Compound & Symmetry & Theory & CBM effective mass [m_0] \\
\hline
Sc3Al2GaN6 & P3m1 & r²SCAN & 0.29 \\
Ge1 In2 Mg1 N4 & I-42m, No. 121 & HISS & 0.21 \\
CuAg2C3N3SeS2 & Cm & r2SCAN+D4 & 0.54 \\
As1 Na1 O5 Zr1 & C2/c, No. 15 & HSE & 0.56 \\
In1 Lu1 S2 & R3m, No. 160 & r²SCAN & 0.45 \\
Hg1 Mg3 S4 & P-43m, No. 215 & r²SCAN & 0.23 \\
Br1 Cl3 Pb1 Sr1 & Pmm2, No. 25 & GGA-PBEsol & 0.41 \\
Al5 N1 P4 & R3m, No. 160 & MVS & 0.30 \\